First-principles data

PET-OMat-S (machine-learned potential) predicts that VNbC2 [P-6m2] has an enthalpy of formation of -0.32 eV per atom.